crystal & space group & system & method & remark & result \\
\hline
Ra2MgH2O2 & I4/mmm & K on Ra's site & r²SCAN, against HSE06's band edges & - & depth of the donor charge transition level from the CBM 2.03 eV; acceptor transition level relative to the valence band maximum 1.91 eV; distance of the deepest charge transition level from the closer band edge 1.91 eV \\
ScAsS$_{3}$ & Pnma, No. 62 & Ge incorporated on the As sublattice & r²SCAN+rVV10, against HSE06's band edges & relaxed again to a c axis 8% shorter than its try's & depth of the donor charge transition level from the CBM 1.14 eV; acceptor transition level relative to the valence band maximum 0.45 eV; distance of the deepest charge transition level from the closer band edge 0.45 eV \\
ordered MgIn$_{0.5}$Ga$_{0.5}$I$_{3}$ & P2$_{1}$/m, No. 11 & Sb incorporated on the I sublattice & r²SCAN+rVV10, against HSE06's band edges & - & depth of the donor charge transition level from the CBM 2.08 eV; acceptor transition level relative to the valence band maximum 1.17 eV; distance of the deepest charge transition level from the closer band edge 1.17 eV \\
BaAg2SiSe4 & I222 & interstitial H & r²SCAN+rVV10, against HSE06's band edges & - & depth of the donor charge transition level from the CBM 1.16 eV; acceptor transition level relative to the valence band maximum 0.06 eV; distance of the deepest charge transition level from the closer band edge 0.06 eV; formation energy of H_i⁺ at the VBM 1.81 eV \\
stishovite (SiO$_{2}$) & P4$_{2}$/mnm, No. 136 & interstitial Li atom & r²SCAN, against HSE06's band edges & - & depth of the donor charge transition level from the CBM 1.41 eV; distance of the deepest charge transition level from the closer band edge 1.41 eV \\
kyanite (Al$_{2}$SiO$_{5}$) & P$\bar{1}$, No. 2 & interstitial H atom & r²SCAN, against HSE06's band edges & - & depth of the donor charge transition level from the CBM 2.81 eV; acceptor transition level relative to the valence band maximum 4.89 eV; distance of the deepest charge transition level from the closer band edge 2.81 eV; formation energy of H_i⁺ at the VBM relative to H$_{2}$ gas -2.05 eV \\
GeSCl$_{2}$ & Pna2$_{1}$, No. 33 & Ga incorporated on the Ge sublattice & r²SCAN+rVV10, against HSE06's band edges & relaxed again to a b axis 12% shorter than its try's & depth of the donor charge transition level from the CBM 3.04 eV \\
NbS$_{2}$Br$_{2}$ & C2/m, No. 12 & interstitial H atom & r²SCAN+rVV10, against HSE06's band edges & - & depth of the donor charge transition level from the CBM 1.70 eV; acceptor transition level relative to the valence band maximum 1.06 eV; distance of the deepest charge transition level from the closer band edge 1.06 eV; formation energy of H_i⁺ at the VBM 1.17 eV \\
ordered Mg$_{0.75}$Zn$_{0.25}$S & P$\bar{4}$3m, No. 215 & interstitial H atom & r²SCAN, against HSE06's band edges & - & depth of the donor charge transition level from the CBM 1.62 eV; distance of the deepest charge transition level from the closer band edge 1.62 eV; acceptor transition level relative to the valence band maximum 2.48 eV; formation energy of H_i⁺ at the VBM -0.34 eV \\
Tm$_{2}$O$_{2}$Te & I4/mmm, No. 139 & interstitial H atom & r²SCAN, against HSE06's band edges & 4f levels left out & depth of the donor charge transition level from the CBM 1.07 eV; acceptor transition level relative to the valence band maximum 0.31 eV; distance of the deepest charge transition level from the closer band edge 0.31 eV \\
BiRhWO$_{6}$ & P3, No. 143 & N incorporated on the O sublattice & r²SCAN, against HSE06's band edges & - & depth of the donor charge transition level from the CBM 1.95 eV; dopant acceptor ionisation energy from the valence-band edge 0.63 eV; distance of the deepest charge transition level from the closer band edge 0.63 eV \\
InAl2P3 & Cmc21 & V on Al's site & r²SCAN, against HSE06's band edges & - & depth of the donor charge transition level from the CBM 2.16 eV; acceptor transition level relative to the valence band maximum 2.04 eV; distance of the deepest charge transition level from the closer band edge 0.51 eV \\
LuAuS$_{2}$ & R$\bar{3}$m, No. 166 & P incorporated on the S sublattice & r²SCAN, against HSE06's band edges & - & depth of the donor charge transition level from the CBM 2.29 eV; acceptor transition level relative to the valence band maximum 0.92 eV; distance of the deepest charge transition level from the closer band edge 0.92 eV; acceptor-related emission peak energy 1.40 eV; classical energy barrier to non-radiative capture at the defect 1.23 eV \\
La$_{2}$MgTe$_{3}$Se & Pnma, No. 62 & Ca incorporated on the La sublattice & r²SCAN, against HSE06's band edges & - & depth of the donor charge transition level from the CBM 2.16 eV; acceptor transition level relative to the valence band maximum 0.39 eV; distance of the deepest charge transition level from the closer band edge 0.39 eV; acceptor-related emission peak energy 1.67 eV; classical energy barrier to non-radiative capture at the defect 1.31 eV \\
Tl2Pd3S4 & Fmmm & interstitial H & r²SCAN, against HSE06's band edges & - & depth of the donor charge transition level from the CBM 0.08 eV; distance of the deepest charge transition level from the closer band edge 0.08 eV; formation energy of H_i⁺ at the VBM relative to H$_{2}$ gas 0.27 eV \\
Ga$_{2}$S$_{3}$ & Cmc2$_{1}$, No. 36 & P incorporated on the S sublattice & r²SCAN, against HSE06's band edges & - & depth of the donor charge transition level from the CBM 2.69 eV; acceptor transition level relative to the valence band maximum 1.12 eV; distance of the deepest charge transition level from the closer band edge 1.12 eV; defect emission peak energy 1.61 eV; classical energy barrier to non-radiative capture at the defect 1.05 eV \\
K3SbO & P-1 & interstitial H & r²SCAN+rVV10, against HSE06's band edges & - & depth of the donor charge transition level from the CBM 0.82 eV; acceptor transition level relative to the valence band maximum 0.69 eV; distance of the deepest charge transition level from the closer band edge 0.69 eV; formation energy of H_i⁺ at the VBM 0.38 eV \\
vacancy-ordered double perovskite Cs$_{2}$HfI$_{6}$ & - & Te incorporated on the I sublattice & r²SCAN+rVV10, against HSE06's band edges & - & depth of the donor charge transition level from the CBM 2.20 eV; dopant acceptor ionisation energy from the valence-band edge 1.40 eV; distance of the deepest charge transition level from the closer band edge 1.40 eV \\
ZnBeTe$_{2}$ & Pna2$_{1}$, No. 33 & interstitial H atom & r²SCAN, against HSE06's band edges & - & depth of the donor charge transition level from the CBM 1.93 eV; distance of the deepest charge transition level from the closer band edge 0.85 eV; acceptor transition level relative to the valence band maximum 0.85 eV; formation energy of H_i⁺ at the VBM 1.37 eV \\
Ag$_{2}$AuTaTe$_{4}$ & P$\bar{4}$2m, No. 111 & interstitial H atom & r²SCAN+rVV10, against HSE06's band edges & - & depth of the donor charge transition level from the CBM 1.23 eV; acceptor transition level relative to the valence band maximum 0.46 eV; distance of the deepest charge transition level from the closer band edge 0.46 eV; formation energy of H_i⁺ at the VBM 1.43 eV \\
GaAlO3 & R-3 & interstitial K & r²SCAN, against HSE06's band edges & - & depth of the donor charge transition level from the CBM 0.75 eV; distance of the deepest charge transition level from the closer band edge 0.75 eV \\
luzonite Ga$_{0.75}$Al$_{0.25}$As & - & interstitial H atom & r²SCAN+rVV10, against HSE06's band edges & - & depth of the donor charge transition level from the CBM 0.91 eV; acceptor transition level relative to the valence band maximum 0.83 eV; distance of the deepest charge transition level from the closer band edge 0.83 eV; formation energy of H_i⁺ at the VBM 1.37 eV \\
Be$_{5}$CN$_{2}$ & P6$_{3}$mc, No. 186 & interstitial H atom & r²SCAN, against HSE06's band edges & - & depth of the donor charge transition level from the CBM 1.54 eV; acceptor transition level relative to the valence band maximum 1.20 eV; distance of the deepest charge transition level from the closer band edge 1.20 eV; formation energy of H_i⁺ at the VBM 1.23 eV \\
Rb2WSe4 & Pnma & interstitial H & r²SCAN, against HSE06's band edges & - & depth of the donor charge transition level from the CBM 0.80 eV; acceptor transition level relative to the valence band maximum 1.68 eV; distance of the deepest charge transition level from the closer band edge 0.80 eV \\
CuMg$_{2}$AlS$_{4}$ & Pmn2$_{1}$, No. 31 & Ni incorporated on the Cu sublattice & r²SCAN, against HSE06's band edges & - & depth of the donor charge transition level from the CBM 2.26 eV; acceptor transition level relative to the valence band maximum 3.02 eV; distance of the deepest charge transition level from the closer band edge 1.30 eV; acceptor-related emission peak energy 1.96 eV; classical energy barrier to non-radiative capture at the defect 3.21 eV \\
ordered HfGe$_{0.4}$Si$_{0.6}$O$_{4}$ & I$\bar{4}$, No. 82 & interstitial Ni atom & r²SCAN, against HSE06's band edges & - & depth of the donor charge transition level from the CBM 2.94 eV; distance of the deepest charge transition level from the closer band edge 3.31 eV; acceptor transition level relative to the valence band maximum 5.14 eV \\
MgZnTiO$_{4}$ & P4$_{1}$22, No. 91 & Co incorporated on the Mg sublattice & r²SCAN, against HSE06's band edges & - & depth of the donor charge transition level from the CBM 1.88 eV; acceptor transition level relative to the valence band maximum 3.83 eV; depth of the deepest Co level 1.88 eV \\
HoZnPO & R$\bar{3}$m, No. 166 & interstitial H atom & r²SCAN, against HSE06's band edges & 4f levels left out & depth of the donor charge transition level from the CBM 1.76 eV; acceptor transition level relative to the valence band maximum 0.15 eV; distance of the deepest charge transition level from the closer band edge 0.15 eV \\
wurtzite GaN & P6$_{3}$mc, No. 186 & interstitial H atom & r²SCAN, against HSE06's band edges & - & depth of the donor charge transition level from the CBM 0.51 eV; distance of the deepest charge transition level from the closer band edge 0.51 eV; acceptor transition level relative to the valence band maximum 2.68 eV; formation energy of H_i⁺ at the VBM 0.31 eV \\
TaS$_{2}$Cl$_{2}$ & Fddd, No. 70 & interstitial H atom & r²SCAN, against HSE06's band edges & - & depth of the donor charge transition level from the CBM 2.25 eV; distance of the deepest charge transition level from the closer band edge 0.90 eV; acceptor transition level relative to the valence band maximum 0.90 eV; formation energy of H_i⁺ at the VBM 1.62 eV \\
ZnIr$_{2}$S$_{4}$ & Fd$\bar{3}$m, No. 227 & interstitial H atom & r²SCAN, against HSE06's band edges & - & depth of the donor charge transition level from the CBM 1.11 eV; acceptor transition level relative to the valence band maximum 1.02 eV; distance of the deepest charge transition level from the closer band edge 1.02 eV \\
Be$_{2}$GaAlSbAsTe$_{2}$ & R3m, No. 160 & interstitial H atom & r²SCAN+rVV10, against HSE06's band edges & - & depth of the donor charge transition level from the CBM 1.29 eV; acceptor transition level relative to the valence band maximum 0.06 eV; distance of the deepest charge transition level from the closer band edge 0.06 eV; formation energy of H_i⁺ at the VBM 1.69 eV \\